At the MS-B86bl level, Zr4AuHgC2 [P-6m2, No. 187] shows a V/N of 17 A^3/atom.
According to r2SCAN, TiNi4Al5 [P4/mmm, No. 123] (+2% biaxial strain in (001), no Poisson relaxation) has an average DOS within approximately ±0.2 eV of the Fermi level of 0.482 states/eV per atom, a strain-induced change in total energy of 10.26 meV/atom and a mean in-plane stress σ_∥ (positive = tensile) of 6.448 GPa.